DFT results

At the DFT (r2SCAN) level, interstitial H in Ru3IrTe8 (space group P2/m) shows a V(host + one H atom) − V(host) of 6.5 Å³ and a change in total cell magnetisation on addition of one hydrogen atom of 0.00 Bohr magnetons.

At the DFT (PBEsol) level, the (100) surface of MgB2C2 (space group Pbcn) shows a surface energy of 1.46 J m-2.

At the r2SCAN+U+rVV10 level, HfTaMoO6 (space group P-31c) shows a maximum atomic magnetic moment μ_max of 1.71 Bohr magnetons, a saturation magnetisation μ_0M_s of 0.00 T and an energy of the lowest non-ferromagnetic order relative to the ferromagnetic state of -6.4 meV per magnetic atom.

At the DFT (r2SCAN) level, CaYCo2Al4 (space group P2_1/m) (remark: the magnetic order is undecided) shows a maximum atomic magnetic moment μ_max of 0.17 Bohr magnetons, a saturation magnetisation μ_0M_s of 0.01 T, an absolute DOS spin polarization at EF of 6 % and an energy of the lowest non-ferromagnetic order relative to the ferromagnetic state of 0.2 meV per magnetic atom.

At the r2SCAN+rVV10 level, Cd6SnSe4S4 (space group P-42m) shows a cell volume per atom of 26.7 Å³/atom.

According to hybrid DFT (HSE06), Rb3Ca2Br7 (space group I4/mmm) has a calculated energy band gap of 5.33 eV.

At the RPBE level, the (100) surface of antiperovskite Ni3InN (slab: large) shows a DFT (RPBE) adsorption energy for H* of -0.20 eV, a DFT (RPBE) adsorption energy for Cl* of -0.88 eV and a difference in energy of adsorption (H minus Cl) at the GGA-RPBE level of 0.68 eV.

According to DFT (r2SCAN), Ba3HfO5 (space group P4/mmm) has a STH binding energy of 0.61 eV and a depth of the hole polaron level of 1.56 eV.